Within HISS, interstitial C in monoclinic ZrO2 (P21/c) (net spin 1 μB at charge -3 and 0 μB at charge -4, in a metastable form at charge -4) (remark: one charge is never the lowest (negative U); the same atoms are lower as another defect; the host also self-traps holes; such values missed their lab check) is found to have a vertical photoluminescence energy for hole capture at charge -4 of 3.40 eV.
Within r2SCAN ΔSCF on r2SCAN+rVV10 geometries, a C atom (in C5H5; bonded to H and 2 C, and to Al of the surface) of the adsorbed product of the step CoCp2 → Co(C5H5)* + C5H5* on pristine Al(111) (coverage = 0.91/nm2) (remark: not checked against measurements; the product may have lower forms) is found to have a work-function-corrected C 1s binding energy shift vs. C with 4 bonded H neighbours in CH<sub>4</sub> vapour (Φ of the adsorbate-free surface added) of -2.52 eV, an initial-state C 1s binding energy shift (vs. C bound to 4 H in gaseous CH<sub>4</sub>, work function of the adsorbate-free surface added) of 1.24 eV and a final-state (FS) term of the C 1s CLS (ref. C bound to 4 H in CH<sub>4</sub> gas, adsorbate-free surface WF added) of -3.76 eV.